First-principles data

Compound & Space group & System & Method & Remark & Result \\
\hline
W(110)/wz-AlN(0001)/W(110) heterostructure under short-circuit conditions & - & 8 cation planes thick, bcc W strained to fit the film, abrupt single-domain model, polarized from bottom to top, with one N moved from the film's outermost layer into the electrode at the top interface, one per 42 Å², neutral cell & RPBE on r2SCAN+rVV10 geometries & not checked against measurements & energy cost of moving the N atom from the film into the electrode 3.18 eV \\
c-Si & - & Ta interstitial, μ$_{tot}$(q = +2) = 3 μB, μ$_{tot}$(q = +1) = 2 μB & r2SCAN meta-GGA & the spin is unsure; from an extrapolated curve; such barriers missed their lab check, and real ones can be far lower & classical e⁻ capture barrier (CCD curve crossing, q$_{initial}$ = +2) 1.41 eV \\
C54 TiSi$_2$ 60° (1 2 0)/($\bar{1}$ 5 0) asymmetric GB & - & a shortest, c longest & PBEsol + Landauer transport & the same calculation in r2SCAN missed its lab check on pure metals' clean boundaries & resistance-area product 1.96 fΩ m²; mean electron reflectance with the (1 2 0) grain as the incident side 55.6 %; mean electron reflectance with the ($\bar{1}$ 5 0) grain as the incident side 54.1 %; ballistic Landauer conductance per unit area 0.2800 ×10¹⁵ S/m² \\
single N-for-Al substitution in the surface plane of Al$_3$Sc(111) with mixed Al/Sc termination & - & relaxed N position: off-site & RPBE on rescaled rev-vdW-DF2 geometries & the same calculation in rev-vdW-DF2 missed its lab check on pure metals & ΔE$_{sub}$ (N from NH$_3$(g) − 3/2 H$_2$(g), Al to Al(s)) 0.83 eV; segregation energy ΔE$_{seg}$ referenced to a like site 4.9 Å beneath the surface (negative values favour this site) -0.47 eV \\
low-density non-crystalline InGaZnO$_4$ (mass density 4.75 g/cm³) & - & O atom (bonded to 2 Ga; to 2 Ga and 1 Zn without the defect; 2.90 Å from the defect) at interstitial H (charge +1; as a hydroxyl; nearest metals Zn at 2.4 Å, Ga at 2.5 Å, Zn at 2.7 Å, Zn at 3.3 Å and Zn at 3.3 Å) & r2SCAN meta-GGA & such values missed their lab check; a learned potential made the glass; includes a lasting rearrangement of the glass; the sign means little, as η is near 1 & ¹⁷O quadrupole coupling constant (C_Q) 5.63 MHz; η (EFG) 0.91 \\
gaseous MoCpCl2⁻ & - & triplet, anion of: dichloro(cyclopentadienyl)molybdenum & r2SCAN-D4//ωB97X-D3(BJ) & the singlet is spin-contaminated, so the true gap may differ much & relative electronic energy of the singlet (triplet = 0) 0.37 eV \\
α-cristobalite SiO$_2$(101) surface with a single-silanol density of 4.9 nm⁻² & - & reaction O-SiH2(NHtBu)* → O-SiH2(NH2)* + Me2C=CH2 (alkene elimination; following O-H* + SiH2(NHtBu)2 → O-SiH2(NHtBu)* + tBuNH2; the grafted Si is bonded to one O of the surface), surface supercell of 1.63 nm² & rev-vdW-DF2//r2SCAN+rVV10 & not checked against measurements & activation energy 1.73 eV; reverse reaction barrier relative to the adsorbed product state 1.14 eV \\
gaseous SnH3(NEt2) & - & - & PBE0-D3(BJ) & - & permanent dipole moment 0.52 D; energy of the highest occupied molecular orbital -5.99 eV; computed HOMO/LUMO gap, ΔE$_H$-L 5.71 eV; ZPVE 416.1 kJ/mol; S⦵(298 K) 409 J/(mol K); harmonic frequency of the strongest IR band 1945 cm^-1 \\
theta-Al$_2$O$_3$ & - & diffusion of the Mg$_{\mathrm{Al}}$-V$_{\mathrm{Al}}$ complex, path: the lowest for long-range travel along one line, charge -4 & r2SCAN meta-GGA & the pair may not be bound; not checked against measurements & diffusion barrier 2.63 eV \\
isolated Mo adatom on Cu(100) with 0.25 ML of Mo substituted into the surface layer & - & - & DFT (PBEsol) & the added element's arrangement is assumed & shortest distance to an Cu atom at the transition state of the lowest-barrier hop 2.35 Å; adatom height at the transition state of the easiest hop, relative to the clean surface's outermost atom 1.27 Å; net atomic charge from Bader analysis at the saddle of the easiest hop 0.11 e; absolute Hirshfeld spin moment of the adatom at the saddle point of the easiest hop 0.00 μ_B \\
gas-phase abstraction Cu(acac)2 + H → Cu(CH3C(O)CHC(CH2)O)(acac) + H2 & - & acac: acetylacetonate & ωB97M-V//ωB97X-D3(BJ) & - & Eckart tunneling coefficient of the highest-lying transition state at 100 °C 4.6; Eckart tunneling coefficient of the highest-lying transition state at 200 °C 2.5; Eckart tunneling coefficient of the highest-lying transition state at 300 °C 1.9; Eckart tunneling coefficient of the highest-lying transition state at 400 °C 1.6 \\
amorphous In-Ga-Zn oxide (In:Ga:Zn = 1:3:6) & - & Zn atom (with a share of the trapped electrons; neighbours O at 1.99, 2.00 and 2.00 Å; nearest metal In at 2.59 Å; 4.65 Å from the defect) at interstitial H (charge -1; as a hydroxyl; nearest metals Zn at 2.4 Å, Zn at 2.7 Å, In at 2.7 Å, In at 2.7 Å and In at 2.8 Å) & HSE06 ΔSCF on r2SCAN geometries & not checked against measurements; a learned potential made the glass; metals trap two of the electrons, and in HSE06 such forms are almost never as stable as charge +1; includes a lasting rearrangement of the glass; without the cell's charged background, about 0.2 eV higher per unit of positive charge & Zn 2p chemical shift in binding energy, referenced to the average of all Zn sites in the defect-free film 0.05 eV \\
gaseous CFClI & - & name: chlorofluoroiodomethyl radical & binary-encounter-Bethe (BEB) theory on Hartree-Fock orbitals with an ωB97M-V threshold & not checked against measurements & 10 eV total electron ionisation (EI) cross-section 0.150 Å²; 12 eV total electron ionisation (EI) cross-section 0.652 Å²; 15 eV total electron ionisation (EI) cross-section 1.93 Å²; 20 eV total electron ionisation (EI) cross-section 4.16 Å²; 30 eV total electron ionisation (EI) cross-section 7.24 Å²; 50 eV total electron ionisation (EI) cross-section 9.69 Å² \\
reaction TiCpNCl* → TiCpN* + Cl* on N/Ti-terminated TiN(100) & - & - & rev-vdW-DF2 & this method puts whole depositions too far uphill & Δ$_r$E for separately adsorbed species 0.93 eV \\
BCl$_3$* → BCl$_2$* + Cl* on Mo(321) precovered with 23.4 B/nm² & - & A = 1.11 nm² & RPBE//rev-vdW-DF2 & the layer has a lower arrangement that the search missed; the saddle has no imaginary mode on a rigid slab; the surface itself rearranges; counts from the reactant's rearranged layer; the clean surface was searched harder than the layer & change in apparent activation energy relative to the clean surface, both measured from the gas phase 1.52 eV \\
B2 PdCu & - & - & DFT (PBEsol) & not checked against measurements & electron-phonon coupling constant λ 0.116; transport e-ph coupling strength λ$_{tr}$ 0.168; logarithmic average phonon frequency ω$_{log}$ 13.3 meV \\
CH$_3$O adsorbed on Ru/Si-terminated CsCl-type RuSi(110) & - & A = 0.97 nm² & RPBE//rev-vdW-DF2 & not checked against measurements; the surface itself rearranges & mean energy of formation per adspecies at a surface density of 9.3 nm⁻², relative to CH$_4$(g), H$_2$O(g) and H$_2$(g) 1.68 eV \\
a-Si$_3$N$_4$ surface bearing 4.3 NH$_2$ groups and 4.3 NH groups per nm² & - & reaction N-H* + AlH3(NMe3) → N-AlH2(NMe3)* + H2 (AlH3(NMe3) = trihydrido(trimethylamine)aluminium), 1.16 nm² supercell, gas pressure 10 Pa & transition-state theory on ωB97M-V//r2SCAN+rVV10 & r2SCAN+rVV10 missed its lab check on sticking probabilities; its edge-sharing tetrahedra may be unusually reactive; one patch of a glass that a learned potential made; the slab has a lower form; with estimated vibrations & lg(r$_{net}$ / s⁻¹) per site, competing pathways excluded, T = 150 °C -3.5; lg(r$_{net}$ / s⁻¹) per site, competing pathways excluded, T = 250 °C -2.7; lg(r$_{net}$ / s⁻¹) per site, competing pathways excluded, T = 350 °C -2.2; lg(r$_{net}$ / s⁻¹) per site, competing pathways excluded, T = 450 °C -1.8 \\
(11$\bar{2}$0) face of alpha-AlF$_3$ & - & reaction Al* + F* + Sn(acac)2(g) → Al(acac)* + SnF(acac)(g) at a top Al atom (originally bonded to 5 F), cell area 1.39 nm² & RPBE//r2SCAN+rVV10 & not checked against measurements & ΔE$_{uptake}$ of the ligand -1.19 eV \\
Ce-substituted Pca2₁ ZrO$_2$, 12.5% of cation sites & - & zero stress, single Zr$_{28}$Ce$_4$O$_{64}$ SQS, homogeneous polarization switching via Pbcm, O ions crossing the cation planes & r2SCAN+rVV10 & - & average anion displacement relative to the cations 0.757 Å; path-averaged Z* per anion -2.03 e \\
palladium boride (Pd$_3$B) & Pnma & DFT-r2SCAN optimised structure, c$_0$ < a$_0$ < b$_0$ & r2SCAN with spin–orbit coupling + Boltzmann transport with a constant mean free path & not checked against measurements & relative resistivity change in a transverse magnetic field (orbital effect, averaged over three axes, B times mean free path of 100 T nm) 3.2 %; relative resistivity change in a transverse magnetic field (orbital effect, averaged over three axes, B times mean free path of 1000 T nm) 58 %; longitudinal orbital MR ratio [ρ(B) − ρ(0)]/ρ(0) at Bℓ = 100 T nm, three-axis mean 1.2 %; longitudinal orbital MR ratio [ρ(B) − ρ(0)]/ρ(0) at Bℓ = 1000 T nm, three-axis mean 20 % \\
tetragonal (P42/nmc) HfO2 with Si on 6.25% of the cation sites & - & clamped to the polar phase's (111) plane at -1% biaxial strain, in its own lowest orientation, one quasi-random Hf30Si2O64 cell & r2SCAN meta-GGA & the same calculation in r2SCAN+rVV10 missed its lab check; the tetragonal cell is distorted, and is tetragonal only on average & energy relative to the polar orthorhombic Pca2_1 film -28.6 meV per formula unit \\
gaseous Mo(NMe2) & - & name: (dimethylamido)molybdenum & ωB97M-V//ωB97X-D3(BJ) & not checked against measurements & vertical ionization energy 6.19 eV; adiabatic ionization energy 6.14 eV; VEA 0.59 eV; EA_adiab 0.66 eV; first VDE of the corresponding monoanion 0.66 eV \\
Pd adatom on bare GaN(10$\bar{1}$0) & - & - & DFT (PBEsol) & the same calculation in r2SCAN+rVV10 missed its lab check on barriers & lowest hopping diffusion barrier 0.447 eV; activation energy for surface diffusion by hopping, second-lowest-barrier direction 0.734 eV \\